Q: What does PBEsol give for the (001) face of m-HfO2 (10.3-Å-thick slab)?
A: The electron affinity is 3.37 eV.
As measured, HfO2 (phase not stated) has an electron affinity of 2.5 eV.

Q: What does r2SCAN give for Bi substituting for Mo in KLaMoO4 (P4/nmm) (1 in 4)?
A: The density of states within about 0.4 eV of the Fermi level is 0.207 states/eV per atom, the spin polarisation near the Fermi level is 76.49 %, the net spin moment of the cell is 3.933 μB and the largest spin moment on one atom is 0.618 μB.

Q: What does PBE+D3(BJ) give for Ga2Te2S (Cc)?
A: The mean electron effective mass is 0.16 electron masses.

Q: What does r2SCAN give for a Ce atom occupying a Si lattice site (site 1 of 4) in GeSi2N4 (Pm) (1 in every 12 substituted) (remark: doubtful: it includes the strain energy of another functional's geometry)?
A: The substitution energy is 1.87 eV.

Q: What does PET-MAD-S 1.6+D3(BJ) (machine-learned potential) give for Al4ScYN6 (Pm)?
A: The volume is 10.0 Å³ per atom.

Task: estimate the HSE03 result for a Pb atom occupying an Al lattice site in ordered In0.5Al0.5P (P3m1) (1 in every 9 substituted) (remark: doubtful).
Answer: net spin moment of the cell 1 μB

Q: What does PBE+D3(BJ) give for a sheet of WMoSe4 (Pmmn) (1 layer)?
A: The formation energy is -0.51 eV per atom.

Q: What does PET-OMat-S (machine-learned potential) give for Ag2CuSn (Pmn21)?
A: The volume is 17.8 Å³ per atom.

Q: What does r2SCAN give for the (10-10) face of wurtzite InSb (P63mc) (15.9-Å-thick slab)?
A: The ionization potential is 4.72 eV.
In experiments on InSb (F-43m), the ionisation energy is 4.77 eV (photothreshold).

Task: estimate the PBEsol result for the (0001) face of SnInAu (R-3m) (7.6-Å-thick slab).
Answer: density of states within about 0.2 eV of the Fermi level 0.553 states/eV per atom

Q: What does PBEsol give for the (100) surface of PdNiGeSi (Pmn21) (10.0 Å film)?
A: The work function is 4.66 eV.

Task: estimate the PBE result for a neutral Co-on-Ru antisite defect in Al4NiCoRu2 (R-3m) (relative to the pure elements, supercell of 32 atoms).
Answer: formation energy 0.32 eV

Task: estimate the PBEsol result for the (11-20) face of ZrHfCN (R3m) (6.5-Å-thick slab) (remark: doubtful).
Answer: density of states within about 0.2 eV of the Fermi level 0.498 states/eV per atom

Q: What does LDA give for the (110) surface of MoGeSi (I4mm) (6.9 Å film) (remark: doubtful: it includes the strain energy of another functional's geometry)?
A: The surface energy is 2.30 J/m².

Task: estimate the MEAM (force field) result for the (111) face of L12 Pd3Ti (8.9-Å-thick slab).
Answer: surface energy 2.03 J/m²

Task: estimate the PBEsol result for Cd substituting for Ga (site 2 of 2) in BaGa2 (P4/nmm) (1 in 16).
Answer: lattice constant a 4.612 Å, lattice constant c 7.691 Å, mean distance from the doped site to its 4 nearest neighbours 2.811 Å and change in volume per atom 1.132 %

Q: What does LDA give for a sheet of GeBiSbTe4 (P21/m) (2 layers)?
A: The electron affinity is 4.46 eV.

Task: estimate the PBE+D3(BJ) result for a Sb atom occupying a Se lattice site (next to 3 Ta) in WTaS2Se2 (P3m1) (with 12.5% antimony).
Answer: lattice constant a 3.248 Å, lattice constant c 12.70 Å, mean distance from the doped site to its 3 nearest neighbours 2.947 Å and change in volume per atom 0.237 %

Task: estimate the PBEsol result for the (111) surface of L12 Pt3Fe (Pm-3m) (6.7 Å film) (remark: not the ground state).
Answer: density of states within about 0.2 eV of the Fermi level 1.037 states/eV per atom, spin polarisation near the Fermi level -31.36 % and largest spin moment on one atom 3.211 μB

Q: What does r2SCAN give for the (10-10) face of MgS (P63mc) (3.5-Å-thick slab)?
A: The ionization potential is 6.39 eV.

Q: What does LAK give for a neutral O interstitial in Li2SiO3 (Cmc21) (48-atom cell, from the pure elements) (remark: doubtful: it includes the strain energy of another functional's geometry)?
A: The formation energy is 2.08 eV.

Task: estimate the PBE result for the (001) face of Cu3Co (Cmcm) (3.5-Å-thick slab) (remark: doubtful: it includes the strain energy of another functional's geometry).
Answer: surface energy 2.05 J/m²

Task: estimate the PBE result for the (100) face of ordered Sr0.5Ca0.5TiO3 (I-42m) (5.4-Å-thick slab).
Answer: computed smallest direct gap 3.292 eV

Q: What does PET-OMAD-S (machine-learned potential) give for W4Mo3 (I4/mmm)?
A: The lowest optical phonon at the zone centre (negative if imaginary) is 77.13 cm⁻¹.

Task: estimate the LDA result for a Ge atom occupying an Al lattice site (site 2 of 3) in Al3Ga2InN6 (P3m1) (1 in every 9 substituted) (remark: doubtful).
Answer: net spin moment of the cell 0.003 μB and largest spin moment on one atom 0.000 μB

Task: estimate the PBEsol result for a Li atom occupying a Cd lattice site in Al5Cd2 (I4/mmm) (1 in every 10 substituted).
Answer: lattice constant a 2.904 Å, lattice constant c 29.39 Å, mean distance from the doped site to its 12 nearest neighbours 2.911 Å and change in volume per atom -1.269 %

Q: What does PET-OMAD-S (machine-learned potential) give for YSc2In2N5 (Immm)?
A: The formation energy is -1.10 eV per atom.

Task: estimate the PBEsol result for a neutral Pb vacancy in PbMg5 (R32) (24-atom supercell, Mg-rich conditions).
Answer: formation energy 0.79 eV

Q: What does PBEsol give for the (0001) surface of corundum-type In2O3 (R-3c) (4.9 Å film)?
A: The electron affinity is 4.48 eV.
In experiments on In2O3 (Ia-3), the electron affinity is 4.3 eV.

Q: What does HSEsol give for the (100) face of ordered Hf0.5Ti0.5O2 (Pmn21) (7.8-Å-thick slab)?
A: The electron affinity is 3.06 eV.

Task: estimate the revPBE result for a neutral Mo-on-W antisite defect (site 3 of 3) in ordered W0.75Mo0.25O3 (P4mm) (relative to the pure elements, supercell of 32 atoms) (remark: doubtful: it includes the strain energy of another functional's geometry).
Answer: formation energy 0.80 eV

Task: estimate the revPBE+D3(BJ) result for SnCu3 (P63/mmc).
Answer: density of states within about 0.2 eV of the Fermi level 0.248 states/eV per atom